Calculated properties

When an aluminum atom occupying a zirconium lattice site neighboring a tungsten atom occupying a hafnium lattice site in ordered Hf0.5Zr0.5O2 in Pc (polar orthorhombic phase, Hf and Zr in alternate (001) planes, charge +2, spin 1/2, about C1 symmetry, nucleus: Hf with 7 O at 2.00 to 2.31 Å, 2.28 Å from the atom with the most spin) is calculated with PBEsol on HSE06 geometries, the spin density integrated over the atom's Voronoi cell is -0.005 electrons.
We ran r2SCAN on C on Si's site next to Zn on Si's site in diamond cubic Si in Fd-3m (in its lowest form at each charge) (remark: the spin is unsure) and found that its P_min (q = 0), lowest principal value of the elastic dipole tensor P_ij (P > 0 for expansion) is -16.7 eV, its middle principal value of the elastic dipole tensor P_ij at q = 0 (positive = expands the crystal) is -16.7 eV and its largest eigenvalue of the defect force-dipole tensor at charge 0 (positive when the defect expands the lattice) is -5.9 eV.
When gaseous NbF5(thf) (name: pentafluoro(tetrahydrofuran)niobium) is calculated with binary-encounter-Bethe (BEB) theory on Hartree-Fock orbitals with an ωB97M-V threshold (remark: not checked against measurements), the electron-impact total ionization cross section (TICS) at 12 eV is 0.0600 Å², the electron-impact total ionization cross section (TICS) at 15 eV is 0.410 Å², the electron-impact total ionization cross section (TICS) at 20 eV is 2.55 Å², the electron-impact total ionization cross section (TICS) at 30 eV is 8.24 Å², the electron-impact total ionization cross section (TICS) at 50 eV is 14.3 Å² and the electron-impact total ionization cross section (TICS) at 70 eV is 16.8 Å².
When Si2Cl6 adsorbed on the Si-terminated CoSi2(111) surface pre-covered by 5.4 Co nm⁻² (lateral cell area: 1.12 nm²) is calculated with optB88-vdW//rev-vdW-DF2 (remark: the same calculation in rev-vdW-DF2 missed its lab check on clean surfaces; it binds differently on the clean surface), the coverage-induced change in adsorption energy from the clean surface (positive if weaker) is -0.58 eV.
We ran r2SCAN+rVV10 on the ligand transfer F* + Ga(CH3)3 → CH3* + GaF(CH3)2, which hands CH3 to a top In atom (originally bonded to 6 F) on InF3(01-12) facet (A = 1.17 nm² per surface cell) and found that its length of the newly formed C-In bond in the product is 2.14 Å.
We ran HSE06 on a strontium atom occupying a zirconium lattice site in baddeleyite (zirconium(IV) oxide) (charge -1, spin 1/2, about C1 symmetry, nucleus: Zr with 7 O at 1.98 to 2.34 Å, 2.11 Å from the atom with the most spin) (remark: this charge is never the stable one; the isotropic part lacks core polarization) and found that its ⁹¹Zr dipolar hyperfine term T (A∥ = a_iso + 2T) is -1.02 MHz.
When indium interstitial near the heterointerface of an amorphous Al2O3 film on amorphous InGaZn4O7 (4.6 Å into the amorphous Al2O3 from interface 1, bonded to 5 O at charge +3, bonded to 1 Al + 3 O at charge +1) is calculated with TASK (remark: one site in one model; a metastable level in HSE06; not converged with the cell's size; the same calculation in HSE06 missed its lab check), the Fermi level above the amorphous InGaZn4O7 VBM at which charge states +2 and +1 have equal formation energy is 1.48 eV.
When interstitial Ir in a-C:H (36 at.% H) (E_F = (E_VBM + E_CBM)/2) is calculated with PBEsol on r2SCAN geometries (remark: not checked against measurements; the glass is a bond-switching model; charge or spin leaves the guest in some cells), the ground-state charge state is 0.00 e.
We ran LAK on r2SCAN geometries on an O atom (bonded to 1 Ga and 2 Zn; 3.06 Å from the defect) at interstitial H (charge -1; as H on metal; nearest metals Zn at 1.7 Å, Zn at 1.7 Å, Zn at 3.2 Å, Ga at 3.3 Å and Ga at 3.3 Å) in Ga-Zn-O in the amorphous phase (Ga:Zn at. ratio 1:1) (remark: such values missed their lab check; a learned potential made the glass; usually not the lowest form at this charge) and found that its ¹⁷O QCC (C_Q) is 4.58 MHz.
When a nitrogen atom occupying a carbon lattice site neighboring a titanium atom occupying a silicon lattice site in 4H-carborundum in P63mc (4H polytype, charge 0, spin 1/2, on the hexagonal site of C and the quasi-cubic site of Si, about Cs symmetry, nucleus: C with 3 Si at 1.85 Å and 1 Ti at 2.13 Å, 2.13 Å from the atom with the most spin) is calculated with r2SCAN on HSE06 geometries (remark: in a test radical the isotropic part was over 25% off the all-electron value), the isotropic HFCC for ¹³C is -13.2 MHz and the ¹³C anisotropic hyperfine parameter b (A∥ = a + 2b) is -0.83 MHz.
When the band of the bend of OH bonded to three La (the highest in wavenumber of 3 such; one mode per cell) at the reacting site before the step O-H* + MoO2Cl2 → O-MoO2Cl* + HCl on La2O3(0001) (hexagonal, hydroxylated, 10.0 OH/nm²) (A_cell = 1.2 nm²) is calculated with r2SCAN+rVV10 (remark: not checked against measurements; one of several forms of this termination), the IR intensity per cell with the field normal to the surface is 2.2 km/mol.
We ran HSE06 on r2SCAN geometries on an O atom (bonded to 2 In and 2 Ga; 3.11 Å from the defect) at an O vacancy (charge +2; the missing O was bonded to 2 In, 1 Ga and 1 Zn; nearest metals In at 2.1 Å, Ga at 2.4 Å, In at 2.7 Å, Zn at 2.7 Å and In at 3.5 Å) in amorphous InGaZnO_x (In/Ga/Zn molar ratio 2/1/1) (remark: such values missed their lab check; a learned potential made the glass) and found that its ¹⁷O QCC (C_Q) is 3.43 MHz.
When a gadolinium atom occupying an aluminum lattice site in ordered AlSb0.5As0.5 in P-4m2 (chemically ordered alloy) is calculated with DD-RSH-CAM, the only stable charge state q is 0.00 e.
When Zn at the Σ11 (332)[1-10] symmetric tilt grain boundary of fcc Cu (Cu substitutional site, 0.7 Å off the boundary plane, 1 solute/1.20 nm²) is calculated with r2SCAN (remark: this method missed its lab check), the segregation energy from substitutional solution in bulk copper (negative when the solute is bound) is -0.04 eV.
When the reaction Rh(cod)(Cp)* → Rh(cod)* + (Cp)* on Rh(111) precovered with 1.3 (Cp) per nm² (1.57 nm² cell, cod: 1,5-cyclooctadiene) is calculated with harmonic transition-state theory on r2SCAN+rVV10//rev-vdW-DF2 (remark: the same calculation in rev-vdW-DF2 missed its lab check on clean surfaces' barriers; the path may rise further; only an estimate, as no saddle converged; the slab's lower magnetic state isn't used; may be too fast, as any rise to the separated fragments isn't counted), the base-10 logarithm of the forward reaction rate constant in s⁻¹ at 200 °C is 6.5, the base-10 logarithm of the forward reaction rate constant in s⁻¹ at 300 °C is 7.6 and the base-10 logarithm of the forward reaction rate constant in s⁻¹ at 400 °C is 8.4.
When planar-constrained layered-hexagonal Zn0.67Mg0.33O:Se (Se on 8.33% of anion sites) (stress-free, Zn32Mg16O44Se4 SQS supercell, one configuration) is calculated with LDA (remark: not checked against measurements), the a-axis lattice constant is 3.476 Å and the c is 4.449 Å.
When a selenium atom occupying an oxygen lattice site in monoclinic gallium sesquioxide (threefold-coordinated O site with two octahedral Ga neighbors, charge state +2, Se relaxed off-site) is calculated with PBEsol, the d(Se–Ga) for the 3rd closest Ga neighboring Se or its starting site is 2.68 Å and the radial force constant for the 3rd shortest Se–Ga contact (counting Ga atoms neighbouring Se or its unrelaxed site) is 2.3 eV/Å².
When a surface Ga atom (bonded to 3 As, and to F of the adsorbate; 0.2 Å below the adsorbate-free surface's top heavy atom) beside reacted XeF2 (split into Xe (with no bond to the surface), F (on Ga) and F (on As)) on clean (110) surface of GaAs (coverage = 0.74/nm2) is calculated with PBEsol ΔSCF on r2SCAN+rVV10 geometries (remark: its lab check passed, but had no case like this; other products may be lower), the ΔE_B(Ga 2p3/2) relative to the substrate line is -0.05 eV.
We ran r2SCAN on an N-vacancy–2F complex near the interface of a SiO2 overlayer on GaN(1-100) (within GaN, 0.5 Å from interface no. 1) (remark: one site in one model; includes a wider rearrangement of the stack; not checked against measurements) and found that its binding energy (positive if bound) relative to 2 separate atoms of interstitial F 5.2 Å into the GaN (Fermi level at mid-gap of GaN) is 8.32 eV.
We ran HSE06 on a gallium atom occupying an aluminum lattice site neighboring an interstitial copper atom in alpha-aluminum(III) oxide (charge +3, spin 1, about C1 symmetry, nucleus: Cu with 6 O at 1.90 to 1.92 Å and 1 Al at 2.28 Å, part of the defect and with the most spin) (remark: not checked against measurements) and found that its nuclear quadrupole coupling constant e²qQ/h of ⁶³Cu is 4.08 MHz and its η_EFG is 0.10.
When a surface Ta atom (bonded to 5 N, and to N of the adsorbate; 0.5 Å below the adsorbate-free surface's top heavy atom) beside intact adsorbed N2 on bare cubic TaN(100), distorted (coverage 0.65 per nm²) is calculated with r2SCAN on r2SCAN+rVV10 geometries (remark: the thin slab distorts; the surface is metastable, as it has a lower form), the net Bader charge of the tantalum atom in the ground state is 1.88 e and the Bader charge of Ta with the core hole (hole charge included) is 1.44 e.
When the band of the Hf-O stretch of OH bonded to Hf (the highest in wavenumber of 3 such; one mode per cell) at the reacting site after the step O-HfCl(OH)2* + H2O → O-Hf(OH)3* + HCl (earlier: HfCl4 binds at O-H and loses Cl as HCl, then H2O replaces the grafted group's Cl with OH, releasing HCl (twice)) on OH-terminated α-cristobalite SiO2(101) with 4.9 single Si-OH groups per nm² (A_cell = 1.6 nm²) is calculated with r2SCAN+rVV10 (remark: not checked against measurements; the product may have lower forms; less sure, as it couples to atoms that were held), the IR intensity per cell with the field normal to the surface is 98 km/mol.
When an O atom (bonded to 1 In, 2 Ga and 1 Zn; 2.88 Å from the defect) at an O vacancy with two H 2.1 and 4.1 Å away (charge +2; as one H on metal and a hydroxyl; the missing O was bonded to 1 In and 2 Ga; the metals nearest to the vacant site are Ga at 2.4 Å, In at 2.5 Å, Ga at 2.6 Å, In at 3.2 Å and In at 3.3 Å) in amorphous InGaZnO_x (In/Ga/Zn molar ratio 3/2/1) is calculated with r2SCAN (remark: not checked against measurements; a learned potential made the glass; without the cell's charged background, about 0.2 eV higher per unit of positive charge; with the core hole its sign may differ), the initial-state chemical shift of the O 1s binding energy from its mean in the defect-free film is 0.74 eV and the initial-state O 1s core-level shift (CLS) from the same atom's binding energy in the pristine structure is 0.10 eV.
When Os on Ti's site in rutile TiO2 in P42/mnm (net spin 1 μB at charge +3 and 2 μB at charge +2) is calculated with r2SCAN (remark: depends on the cell's size; such values missed their lab check), the emission bandwidth at 0 K for electron capture by a center of charge +3 is 0.46 eV.
When a silver atom occupying a tin lattice site in tetragonal rutile tin(IV) oxide (spin-polarized, total moment 0 μB at charge state +1 and 1 μB at charge state 0) is calculated with DD-r2SCAN (remark: a lower electronic state was found; such values missed their lab check), the Franck–Condon shift d_FC in charge state +1, from the geometry of charge state 0 is 0.87 eV, the S (q = +1, from the q = 0 geometry) is 16, the effective mode energy in charge state +1, one-dimensional +1/0 configuration coordinate is 48 meV, the Franck–Condon shift d_FC in charge state 0, from the geometry of charge state +1 is 0.95 eV, the S (q = 0, from the q = +1 geometry) is 18 and the effective mode energy in charge state 0, one-dimensional +1/0 configuration coordinate is 46 meV.
When the reaction La-O + CH3OH → La-OCH3 + H-O of one molecule with one La-O bond in a-LaAlO3 (for one 2.64 Å La–O linkage taken as typical, its attacked La having 7 bonds to O and its outgoing O having 2 to Al and 1 to La, at 92° and 113° to the linkage) is calculated with PBE0-D3(BJ) on r2SCAN+rVV10 geometries (remark: a learned potential made the glass), the calculated zone-center band gap of the bare supercell before adding the molecule is 5.87 eV and the calculated zone-centre energy gap of the cell before the neighbouring molecule reacts is 5.95 eV.
We ran r2SCAN on S trapped at a vacancy of Zr in ZrSi2 in Cmcm (S next to 2 Si and 5 Zr, host Si displaced off the lattice sites) (remark: not checked against measurements) and found that its binding energy of interstitial sulfur to the vacancy excluding ZPE (positive for attraction) is 2.38 eV and its ZPE-corrected binding energy of interstitial sulfur to the vacancy (positive for attraction) is 2.38 eV.
When a random distribution of Ag on the Ir sublattice of iridium in Fm-3m (2.9 defects per 100 lattice sites, static lattice, directionally averaged) is calculated with LDA + Kubo-Greenwood on PBEsol geometries, the ρ_res is 9.1 μΩ·cm and the specific residual resistivity of the defects ρ_0/c is 3.2 μΩ cm per % of sites.
We ran HSE06 on r2SCAN geometries on an O atom (bonded to 3 In and 1 Ga at 1.87 to 2.43 Å) in amorphous In-Ga oxide (In:Ga = 2:1) (defect-free, quenched sample 8) (remark: such values missed their lab check; a learned potential made the glass) and found that its ¹⁷O QCC (C_Q) is -3.09 MHz.
We ran r2SCAN on HSE06 geometries on a fluorine atom occupying an oxygen lattice site neighboring a silicon atom occupying a germanium lattice site in hexagonal germanium(IV) oxide (charge 0, spin 1/2, about C1 symmetry, nucleus: Si with 1 F at 1.60 Å and 3 O at 1.60 to 1.62 Å, part of the defect, 3.58 Å from the atom with the most spin) (remark: this charge is never the stable one; the isotropic part lacks core polarization) and found that its isotropic hyperfine constant a(²⁹Si) is -4.05 MHz and its A_dip(²⁹Si) (A∥ = A_iso + 2A_dip) is -0.40 MHz.
We ran r2SCAN+rVV10 on the reaction In-O + NH3 → In-NH2 + H-O of one molecule with one In-O bond in a-InGaZnO4 (representative In–O bond of 2.19 Å, attacked In 6-coordinated by O, leaving O bonded to 4 In at 108°, 112° and 139° to the bond, pristine glass before the molecule arrives) (remark: a learned potential made the glass) and found that its Bader charge on the attacked In atom is 1.96 e and its QTAIM charge of the leaving O atom is -1.28 e.
We ran PBE0-D3(BJ)/SMD//B3LYP-D4 with no outer waters on the aqueous conversion of [Hf(C9H6NO)(OH)3(H2O)] (distorted octahedral, singlet, ligand bound by 1 phenolic O and 1 ring N) to [Hf(C9H6NO)(OH)3(H2O)2] (octahedral, singlet, ligand bound by 1 phenolic O) (balanced by liquid water; ligand, in any protonation state: 8-hydroxyquinolinate) (remark: not checked against measurements) and found that its ΔG° at 25 °C is 17.6 kJ/mol.